ωB97M-V//r²SCAN+rVV10 predicts that the reaction Hf* + 4 Cl* + 2 PMe3(g) → Hf vacancy + HfCl4(PMe3)2(g) at a top Hf atom (originally bonded to 4 O and 3 Cl) on Cl-terminated m-HfO2(-111) (9.2 Cl nm⁻²) (1.31 nm² slab cell) (remark: not checked against measurements; includes the strain of a crowded layer; may include a rearrangement of the surface) has a total reaction energy per atom removed of -0.30 eV.
LAK ΔSCF on r²SCAN geometries predicts that an O atom (neighbours Zn at 1.87 Å (which has 4 O), Zn at 1.87 Å (4 O), Zn at 1.93 Å (4 O)) in amorphous oxide with a metal composition of In:Ga:Zn = 5:1:6 (defect-free, melt-quenched sample 3) (remark: not checked against measurements; a learned potential made the glass) has a XPS chemical shift ΔE_b of the O 1s level relative to its mean in the defect-free film of -0.67 eV.
harmonic transition-state theory on r²SCAN+rVV10//rev-vdW-DF2 predicts that H transfer from adsorbed CH2C to the Si/Ti-terminated C54-TiSi2(131) surface (unit cell with a < b < c) to give CHC* and H* (remark: the same calculation in rev-vdW-DF2 missed its lab check on barriers) has a log₁₀ of the forward rate constant k_f (s⁻¹) at 200 °C of 3.0, a log₁₀ of the forward rate constant k_f (s⁻¹) at 300 °C of 4.9, a log₁₀ of the forward rate constant k_f (s⁻¹) at 400 °C of 6.2 and a log10 of the reverse rate coefficient in s⁻¹ per surface site at 300 °C, for unit coverages of the reacting species of 7.9.
r²SCAN-D4/SMD//B3LYP-D4 with no outer waters and a literature proton hydration energy gives the aqueous half-reaction [Ce(SO4)2(H2O)5] + H2O + e⁻ ⇌ [Ce(SO4)2(H2O)6]⁻ (ligand, in any protonation state: sulfate) (remark: the same calculation in ωB97M-V/SMD missed its lab check; the method's mean absolute error on like measurements is 0.26 V; Ce's f orbital was held fixed, which can move it by several kJ/mol) a standard half-cell reduction potential versus SHE of 0.62 V.
r²SCAN + transition-state theory with a kT/h prefactor predicts that threefold-coordinated Si with back bonds to one Ge, one O and one Si near the interface of HfO2/SiO2 on Si-strained Si0.75Ge0.25(001) (0.6 Å into the Si0.75Ge0.25 from interface 1, the upper (001) face of Si0.75Ge0.25 against SiO2, total charge +1, reaction: Si-H → bare Si + H in a nearby bond) (remark: one path at one site in one model; the same calculation in HSE06 missed its lab check) has a common logarithm of the zero-point-corrected back-reaction rate in s⁻¹ at 125 °C of 4.1 and a common logarithm of the zero-point-corrected back-reaction rate in s⁻¹ at 400 °C of 7.9.
r²SCAN gives an O atom (bonded to 2 In and 1 Ga; 3.17 Å from the defect) at an O vacancy holding one H (charge +1; as H on metal; the missing O was bonded to 1 In, 2 Ga and 1 Zn; nearest metals Ga at 1.9 Å, Ga at 2.2 Å, In at 2.3 Å, Zn at 2.5 Å and Ga at 3.0 Å) in amorphous InGaZnO4 of low density (4.75 g/cm³) (remark: such values missed their lab check; a learned potential made the glass) a ¹⁷O C_Q of 6.34 MHz and a η_Q of 0.28.
r²SCAN gives the P21/c phase of Hf0.5Zr0.5O2 (in-plane lattice fixed to the polar phase's (001) plane at -3% biaxial strain, most stable orientation of this phase, one Hf16Zr16O64 special quasirandom structure) (remark: not checked against measurements) a mean static k value at fixed strain of 17.7, a clamped static out-of-plane κ for the long axis along the film normal and the 2-fold axis in the film plane of 15.2, an ε_∞ (mean) of 4.74, a minimum principal value of the static relative permittivity tensor at fixed strain of 14.9, an ε_2^S (static, ε_1^S ≤ ε_2^S ≤ ε_3^S, principal values) of 18.6 and a largest principal static dielectric constant at fixed strain of 19.6.
ωB97M-V/SMD//B3LYP-D4 gives the aqueous oxidation of the Ge-Ge bond of GeH2(GeH3)-GeH3 (a cluster model of germanium) by H2SO5 (3 further explicit waters, etchant at 1 mol/L, its parts already together, one-step oxidation) (remark: this method missed its lab check; probably too high, as this functional overestimates saddles with a long O-O bond) a Gibbs energy of the transition state relative to the separated reactants (2 Ge-O bonds form, Ge-Ge breaks and O-O breaks, 25 °C) of 146.9 kJ/mol.
PBEsol gives interstitial O in a stack of monoclinic HfO2(001) between Ti3AlC(001) electrodes (4.1 Å inside the electrode from interface 1, 7.5×10¹³ per cm²) (remark: one site in one model; the oxide holds a little charge at the Fermi level; only its sign was checked against measurements) a ΔΦ_e, positive for increasing effective work function of -0.01 eV.
HISS predicts that a silicon dangling bond with two O back-bonds and one Si back-bond near the SiO2/Si(111) interface (1.4 Å into the amorphous SiO2 from interface 1, total charge +1, reaction: Si-H + H on an anion → bare Si + H2) (remark: one path at one site in one model; the reactants have a lower arrangement; the same calculation in HSE06 missed its lab check) has an initial-state energy relative to the isolated neutral dangling bond, gas-phase H2 and a hole at the Si valence-band maximum of -1.17 eV.
harmonic transition-state theory on rev-vdW-DF2 predicts that PF(ad) → F(ad) + P(ad) on IrSi(011) (Si termination, b < a < c) (remark: this method missed its lab check on barriers) has a log₁₀ of the forward rate constant k_f (s⁻¹) at 200 °C of 10.8, a log₁₀ of the forward rate constant k_f (s⁻¹) at 300 °C of 11.1, a log₁₀ of the forward rate constant k_f (s⁻¹) at 400 °C of 11.3 and a log10 of the reverse rate coefficient in s⁻¹ per surface site at 300 °C, for unit coverages of the reacting species of 3.5.
LAK on r²SCAN geometries predicts that an In atom (bonded to 5 O; to 6 O without the defect; 2.59 Å from the defect) at an O vacancy (charge 0; the missing O was bonded to 3 In and 1 Ga; nearest metals Ga at 1.7 Å, In at 2.2 Å, In at 2.5 Å, In at 2.6 Å and Zn at 3.1 Å) in amorphous oxide with a metal composition of In:Ga:Zn = 1:3:2 (remark: such values missed their lab check, which had only other elements; a learned potential made the glass; the sign means little, as η is near 1) has an indium-115 quadrupolar coupling C_Q of -71 MHz.